With HSE06, we obtain for substitutional nitrogen (N_O) with additional hydrogen near the a-Al2O3/a-InGaZnO4 heterointerface (6.6 Å from interface 2 on the amorphous InGaZnO4 side) (remark: one site in one model) a total spin moment in charge state +1 of 1 μB and a largest Hirshfeld atomic magnetic moment, on N, in charge state +1 of 0.75 μB. Calculations on the Ti-on-Si substitutional center near the interface of SiO2 with the polar basal planes of 4H-SiC (SiO2 on carbon-face (000-1) 4H-SiC, site in the SiC 1.3 Å away from interface 2, with 4 nearest-neighbour C) with HSE06 (remark: one site in one model) yield a total spin moment in charge state -1 of 1 μB, a shortest bond length of the Ti atom, to C, charge state -1 of 2.022 Å, an atomic charge of Ti in the intrinsic atomic orbital basis, charge state -1 of 1.08 e and a largest Hirshfeld atomic magnetic moment, on Ti, in charge state -1 of 0.75 μB. With HSE06, we obtain for a Ga vacancy near the interface of a SiO2 layer on a GaN(1-100) substrate (6.3 Å into the GaN from interface 1, site bonded to 4 N) (remark: one site in one model; the defect moves or rebonds away from this site) a total spin moment in charge state +4 of 1 μB, a minimum N–N distance across the vacancy (q = +4) of 1.41 Å and a largest Hirshfeld atomic magnetic moment, on N, in charge state +4 of 0.41 μB. With HSE06, we obtain for a vacancy of S beside a vacancy of S in the same plane in free-standing monolayer 2H-MoS2 (remark: the spin is unsure; such sites, shapes and spins missed their lab check) a net spin polarization N_↑ − N_↓ in the -2 charge state of 2 μB. With HSE06+D3(BJ), we obtain for V_O + F near the interface of amorphous SiO2 on single-layer MoS2 (1.8 Å from interface 1 on the amorphous SiO2 side) (remark: one site in one model) a total spin moment in charge state -1 of 0.00 μB, a shortest bond length of the F atom, to Si, charge state -1 of 1.572 Å, an atomic charge of F in the intrinsic atomic orbital basis, charge state -1 of -0.54 e and a largest Hirshfeld atomic magnetic moment, on Si, in charge state -1 of -0.14 μB. Calculations on an O-vacancy defect with NH added, near the a-SiO2/a-InGaZnO4 heterointerface (3.3 Å from interface 1 on the amorphous InGaZnO4 side) with HSE06 (remark: one site in one model; the passivant doesn't stay bonded at the defect; its depth differs with its charge) yield a total spin moment in charge state +5 of 1 μB and a largest Hirshfeld atomic magnetic moment, on N, in charge state +5 of 0.50 μB. Calculations on interstitial hydrogen near the interfaces of Si3N4 with the two polar faces of Al0.25Ga0.75N (in a-Si3N4, 0.1 Å from the Si3N4/Al0.25Ga0.75N(000-1) interface (N face, interface 2), bound to 1 N for q = +1 and 1 Si for q = -1) with HSE06 (remark: one site in one model; the H stays a proton, with its electrons on the stack's own atoms) yield a total spin moment in charge state 0 of 1 μB, a shortest bond length of the H atom, to N, charge state 0 of 1.023 Å, an atomic charge of H in the intrinsic atomic orbital basis, charge state 0 of 0.31 e and a largest Hirshfeld atomic magnetic moment, on Si, in charge state 0 of 0.53 μB.